First-principles data

When CaF2-type PtGa₂ (+3.38% [110]/[001] shear strain) is calculated with PBEsol, the calculated band gap is 0.0 eV. In experiments on unstrained PtGa2 (CaF2 type, Fm-3m), the band gap is 0 eV (a metal, no gap).
We ran WC on TlYSe₂ [R3̄m] and found that its calculated band gap is 1.0 eV.
When zinc-blende CdTe [F-43m] is calculated with GW (G0W0 from PBEsol), the calculated band gap is 1.4 eV. In the lab, it shows a band gap of 1.5 eV (bulk).
We ran r2SCAN on WTiC₂ [P6̄m2] and found that its calculated band gap is 0.0 eV.